With r²SCAN, we obtain for the (01-11) surface of La3Zn3Ge2SbO14 (space group P321) (ending in O over Zn, from the bulk band edges) a conduction band minimum below the vacuum level of 3.46 eV.
With r²SCAN with HSE06 band edges, we obtain for Ta on Ti's site in anatase TiO2 (space group I41/amd) (in the growth that favours it most) a defect formation energy at mid-gap of -1.60 eV.
With r²SCAN, we obtain for a dilute W impurity in hexagonal tantalum diboride (remark: it replaces Ta) an E$_{sol}$ at the solubility limit of 0.94 eV, a solute relaxation volume of -1.1 Å³ per solute atom and an E$_{bind}$ of the solute with its most strongly bound neighboring vacancy of 0.15 eV.
Calculations on Sn at the Bi position ($\mathrm{Sn_{Bi}}$) in Bi$_2$ZnZrO$_6$ (space group R3, No. 146) (site 3a: 0 0 0.5) with DD-RSH-CAM yield a (+/-) charge transition level above the VBM of 2.95 eV and a (+/-) charge transition level below the CBM of 1.89 eV.
Calculations on a (110) slab of Y$_2$VO$_4$(PO$_4$) (space group I$\bar{4}$m2, No. 119) (terminated by 2 O over YP, from the bulk band edges) with r²SCAN yield a VBM depth below vacuum of 7.88 eV.
Calculations on the (011) surface of C14H28CoN2O12 (space group P-1) (ending in HO2 over H) with r²SCAN+U+rVV10 yield a local magnetic moment of the topmost Co atoms of 2.62 Bohr magnetons.
Calculations on Li at the Zn position ($\mathrm{Li_{Zn}}$) in HgZnS$_2$ (space group P$\bar{4}$m2, No. 115) (in the growth regime where the defect forms most readily) with r²SCAN with HSE06 band edges (remark: further charges may be stable) yield a defect formation energy ΔH$_D$,q (q = +1, E$_F$ = E$_V$) of 0.80 eV and a defect formation energy ΔH$_D$,q (q = -1, E$_F$ = E$_V$) of 0.95 eV.
Calculations on a (111) slab of YRh$_3$C (space group Pm$\bar{3}$m, No. 221) (terminated by half a layer of C over YRh$_3$) with r²SCAN yield an outward displacement of the outermost C atoms relative to the slab centre of -0.34 angstrom.
With r²SCAN, we obtain for a (111) slab of zirconium monosulfide (space group P4/nmm, No. 129) (terminated by S over Zr) a surface energy per unit area of 0.87 J/m2.
With r²SCAN, we obtain for a dilute Co impurity in Ti$_3$Cu$_3$O (space group Fd$\bar{3}$m, No. 227) (remark: it replaces Cu; with a chemical potential of -0.02 eV for the replaced atom) a heat of solution ΔH$_{sol}$ from the pure element of -0.02 eV.
Calculations on the (011) surface of Ca2RhPtZn (space group Imm2) (ending in Pt over Ca) with r²SCAN yield a workfunction of 2.99 eV.
Calculations on CsF·2H$_2$O (space group Pmc2$_1$, No. 26) with r²SCAN+rVV10 yield a convex hull distance ΔE$_{hull}$ of 7 meV per atom, a cohesive energy of the solid of 3.63 eV per atom and a mass density of 2.89 g cm⁻³.
With r²SCAN with HSE06 band edges, we obtain for V on Ca's site in Ca2AgBiS4 (space group Fmm2) a (2+/+) charge transition level above the VBM of 0.12 eV, a (2+/+) charge transition level below the CBM of 1.19 eV, a (+/0) charge transition level above the VBM of 0.51 eV and a (+/0) charge transition level below the CBM of 0.80 eV.
With r²SCAN+rVV10 with HSE06 band edges, we obtain for a vacant Se site ($\mathrm{Va_{Se}}$) in Ag$_2$Al$_2$Te$_3$Se (space group C2, No. 5) an emission FWHM at 300 K for hole capture in charge state -1 of 0.24 eV.
With HSE, we obtain for a (105) slab of ZnNi$_4$O$_5$ (space group Immm, No. 71) (terminated by ZnNi$_4$O$_5$ over ZnNi$_4$O$_5$, from the bulk band edges) a VBM depth below vacuum of 5.61 eV.
Calculations on a vacant Sb site ($\mathrm{Va_{Sb}}$) in Ba$_4$TiSb$_4$ (space group P4$_2$/nmc, No. 137) with r²SCAN+rVV10 with HSE06 band edges yield a (2+/+) charge transition level above the VBM of 0.51 eV, a (2+/+) charge transition level below the CBM of 0.58 eV, a (+/0) charge transition level above the VBM of 0.97 eV and a (+/0) charge transition level below the CBM of 0.11 eV.